Computed values

Within an estimate of Ce³⁺'s light (r2SCAN+U ΔSCF and a learned potential's force constants), Ac₉Br₃₆Ca₁₈NP₈ (space group P3m1, No. 156) is found to have an estimated Stokes shift of Ce³⁺ of 0.40 eV and an estimated width of each of Ce³⁺'s two emission bands at 300 K of 264 meV.
Within r2SCAN meta-GGA, Ru₂TaTi (space group Fm-3m, No. 225) is found to have a net moment of 0.0 μB/atom.
Within HSE06 with spin-orbit coupling where it matters, over all directions, Ca₃CdO₄ (space group Cmmm, No. 65) is found to have a mean electron mass of 0.37 m_e.
The (0001) surface plane of S₂TlY (space group R-3m, No. 166) was studied in HSE06, with the vacuum from r2SCAN+rVV10, where its ionisation energy by HSE06 at the most stable face equals 4.15 eV.
Within HSE06 hybrid DFT, Cd₄Se₁₅Zn₁₂ (space group I-43m, No. 217) is found to have a calculated band gap of 2.7 eV.
AgCr₈Mg₂Pd₉Pt₄ (space group P4/mmm, No. 123) was studied in r2SCAN meta-GGA, where its volume equals 15 Å³/atom.
Within r2SCAN meta-GGA, LaNiZn (space group Pnma, No. 62) is found to have a shear modulus of 17 GPa and a Young's modulus of 47 GPa.
Within r2SCAN meta-GGA, the (0001) surface plane of B₆Ba₃Ca₂N₁₂Na₂Sr₃ (space group R-3m, No. 166) (remark: may be polar) is found to have a surface energy of 1.1 J/m2.
B₃FN₂O (space group P2₁2₁2₁, No. 19) was studied in DD-r2SCANH, where its calculated band gap equals 8.0 eV.
BeGa₅Mg₃ (space group P-62m, No. 189) was studied in r2SCAN meta-GGA, where its volume equals 17 Å³/atom.
AsGaO₃ (space group P6₃22, No. 182) was studied in r2SCAN meta-GGA, where its net moment equals 0.0 μB/atom.
Within r2SCAN meta-GGA, the (10-10) surface plane of CTa₂ (space group P-3m1, No. 164) is found to have a work function of 4.2 eV.
Within r2SCAN+U, the (101) surface plane of Ni₅O₈Sn (space group Cmmm, No. 65) (on: anion) is found to have an adsorption energy of H on an anion of -2.14 eV.
Within r2SCAN+rVV10, the (0001) surface plane of CsLa₂Te₅Y₂ (space group R-3m, No. 166) is found to have a surface energy of 0.4 J/m2.
The (001) surface plane of BrO₈Pa₃ (space group C2/m, No. 12) was studied in r2SCAN+rVV10, where its ionization energy equals 6.6 eV.
Copper dissolved at low concentration in CNbTa (space group Pnma, No. 62) was studied in r2SCAN meta-GGA, where its heat of solution of Cu equals 2.81 eV, its heat of solution of Cu at saturation equals 2.81 eV, its change of volume by one atom of Cu equals -3.6 Å³ and its excess of the heat at saturation over that from the element equals 0.00 eV.